DFT results

According to PBEsol+DMFT, Hf2 Mo1 S6 in R-3 has a computed energy gap of 0.00 eV. According to HSE06, ordered BaZn0.75Cd0.25Sn in Imm2 has a computed energy gap of 0.00 eV. At the HLE17 level, ordered TlCd0.5Zn0.5F3 in Fm-3m shows a computed energy gap of 5.18 eV. According to PBEsol, LaGeN2F in Cmcm (-2.4% uniaxial strain along [100], other dimensions held) has a computed energy gap of 1.37 eV. At the DD-r2SCANH level, Ag2GaBSe4 in I-4 shows a computed energy gap of 2.10 eV. According to HSE06, NbAl in Cm has a computed energy gap of 0.00 eV. According to r²SCAN, ordered Mg0.5Cd0.25Zn0.25O in Cm has a computed energy gap of 1.90 eV. At the r2SCAN0 level, CuAu-ordered CuInS2 in P-4m2 shows a computed energy gap of 2.02 eV. When CuInS2 (I-42d) is measured, the band gap is 1.56 eV. According to HSE06, KLaTi2O6 in Imm2 (on the lattice of KLaSn2O6) has a computed energy gap of 4.02 eV. According to PBEsol+DMFT, full-Heusler MnRh2Sb in Fm-3m has a computed energy gap of 0.00 eV. At the HISS level, K2 Na2 Te4 Ti1 in C222 shows a computed energy gap of 2.42 eV. According to PBEsol0, Ge3 Pb1 Si3 Sn1 in Pm (+1.6% (001) biaxial strain) has a computed energy gap of 0.77 eV. According to HSE06, B2 Ca1 O6 Si1 in R-3 (+2% (11-20) biaxial strain) has a computed energy gap of 7.80 eV. At the HISS level, Ag1 Al2 Na1 S4 in I-4 (+2% (001) biaxial strain) shows a computed energy gap of 4.08 eV. According to HSE06, Se3 Y2 in R-3c has a computed energy gap of 2.86 eV. According to M08-HX, Au1 Ba2 Sb1 in Fm-3m has a computed energy gap of 2.79 eV.